{"formula": "orthorhombic BrI2Li3", "sg": "Imm2", "xc": "PET-OMat-S (machine-learned potential)", "remark": "without LO-TO splitting", "top optical phonon [cm⁻¹]": 319}
{"formula": "cubic LiNbPtZn", "sg": "F-43m", "xc": "DFT (PBEsol)", "remark": "without LO-TO splitting", "top optical phonon [cm⁻¹]": 415}
{"formula": "B1 TeY", "xc": "DFT (r2SCAN)", "remark": "without LO-TO splitting", "top optical phonon [cm⁻¹]": 169}
{"formula": "rhombohedral Cd6PbS3Te4", "sg": "R3m", "xc": "PET-MAD-S 1.6 (machine-learned potential)", "remark": "without LO-TO splitting", "top optical phonon [cm⁻¹]": 272}
{"formula": "monoclinic AgPtRu6", "sg": "P2/m", "xc": "MACE-MPA-0 (machine-learned potential)", "remark": "without LO-TO splitting", "top optical phonon [cm⁻¹]": 217}
{"formula": "tetragonal CoCr8", "sg": "I4/mmm", "xc": "MACE-MPA-0 (machine-learned potential)", "remark": "without LO-TO splitting", "top optical phonon [cm⁻¹]": 277}
{"formula": "IrCu2Te6", "sg": "P-31m", "xc": "SevenNet-0 (machine-learned potential)", "remark": "without LO-TO splitting", "top optical phonon [cm⁻¹]": 154}
{"formula": "cubic AgPdTlZn", "sg": "F-43m", "xc": "PET-OMat-S (machine-learned potential)", "remark": "without LO-TO splitting", "top optical phonon [cm⁻¹]": 119}